compound	system	functional	result
gaseous PbF2	-	PBE0-D3(BJ)	d_Pb-F (central atom-ligand bond) 2.036 Å; intrinsic atomic orbital charge on the central Pb 1.24 e; net Bader charge on the Pb center 1.44 e
gaseous PbF3	-	PBE0-D3(BJ)	d_Pb-F (central atom-ligand bond) 2.026 Å; intrinsic atomic orbital charge on the central Pb 1.59 e; net Bader charge on the Pb center 1.85 e
gaseous PbF3⁻	singlet, anion of: lead trifluoride	ωB97X-D3(BJ)	center–ligand internuclear distance R(Pb–F) 2.119 Å; θ(F–Pb–F) 97 degrees
gaseous PbF⁺	singlet, cation of: lead monofluoride	ωB97X-D3(BJ)	R_Pb–F 1.973 Å